RbGeO in I4/mmm / r2SCAN / volume 27 Å³/atom
Ti₂Mo₂C₃ in R3m / MACE-MPA-0 (machine-learned potential) (remark: without LO-TO splitting) / highest zone-center phonon frequency 588 cm-1